When C₈H₂₀F₆N₄O₆PRh₂ (space group P-1, No. 2) is calculated with HSE06 hybrid DFT, the calculated Eg (direct) is 1.86 eV. When Na₃In₃IrO₈ (space group R-3m, No. 166) is calculated with HSE06 hybrid DFT, the calculated Eg (direct) is 1.49 eV. We ran HSE06 hybrid DFT on CaZn(SO4)2 (space group C2/m) and found that its calculated Eg (direct) is 7.23 eV and its calculated Eg (with SOC) is 7.09 eV. When Rb₂ZnP₂Se₆ (space group P-1, No. 2) is calculated with HSE06 hybrid DFT, the calculated Eg (direct) is 2.83 eV and the calculated Eg (with SOC) is 2.81 eV. We ran HSE06 hybrid DFT on Rb₂Cu₂VTe₄ (space group C222, No. 21) and found that its calculated Eg (direct) is 0.90 eV. We ran HSE06 hybrid DFT on C₅H₃ClCuN₂O₂ (space group Pc, No. 7) and found that its calculated Eg (direct) is 3.51 eV. When AlTiO₃ (space group P1, No. 1) is calculated with HSE06 hybrid DFT, the calculated Eg (direct) is 2.34 eV. When CsSF5 (space group P21/m) is calculated with HSE06 hybrid DFT, the calculated Eg (direct) is 6.76 eV and the calculated Eg (with SOC) is 6.70 eV. When Ra₂LuNpO₆ (space group Fm-3m, No. 225) is calculated with HSE06 hybrid DFT, the calculated Eg (direct) is 3.06 eV. When NaTlCe₂Te₄ (space group P2/m, No. 10) is calculated with HSE06 hybrid DFT, the calculated Eg (direct) is 1.76 eV. We ran HSE06 hybrid DFT on weberite Ca₂Sb₂O₇ and found that its calculated Eg (direct) is 4.09 eV, its calculated Eg (with SOC) is 3.79 eV and its calculated direct gap Eg,dir with spin-orbit coupling included is 4.09 eV. Experimentally, it has a band gap of 3.6 eV (powder). We ran HSE06 hybrid DFT on AuTaS₃ (space group Pnma, No. 62) and found that its calculated Eg (direct) is 0.96 eV, its calculated Eg (with SOC) is 0.92 eV and its calculated direct gap Eg,dir with spin-orbit coupling included is 0.95 eV.